Within HSE06, the (010) surface of CoCl2·H2O (Pna21) (ending in Cl over Cl and Co, from the bulk band edges) is found to have an electron affinity of 4.16 eV.

SrRu₂O₆ (0001) (P3̄1m) (outermost layer a half layer of Sr, subsurface 3 O, from the bulk band edges) was studied in HSE06, where its electron affinity equals 2.30 eV.

Sn-site Al in Ag₂SnSeS₂ (Cmc2₁) was studied in r2SCAN+rVV10 with HSE06 band edges, where its transition level above valence band (0/-1) equals 0.07 eV and its transition level below conduction band (0/-1) equals 0.97 eV.

Within HSE06, a Se–Se defect pair (Se(As)–Se(As)) in zinc-blende gallium arsenide is found to have a net spin moment (charge +2) of 0 μB.

lead diselenide (100) (Pa3̄) (outermost layer Se, subsurface Pb, from the bulk band edges) was studied in HSE06, where its ionization energy equals 4.28 eV.

Within r2SCAN+rVV10, the (211) surface of La3Au3Sb4 (I-43d) (ending in Au over 2 Sb) is found to have a work function of 4.70 eV.

Cu₂Ga₂Se₃S (C2) was studied in r2SCAN, where its nearest neighbours (Cu–S) equals 2.27 Å, its nearest neighbours (Ga–S) equals 2.32 Å and its nearest neighbours (Cu–Se) equals 2.41 Å.

BaMnS₂ (130) (Cmcm) (outermost layer Mn, subsurface BaS) was studied in r2SCAN+rVV10, where its filled surface states above valence top equals 0.27 eV and its tensile surface stress averaged over directions equals 0.2 N/m.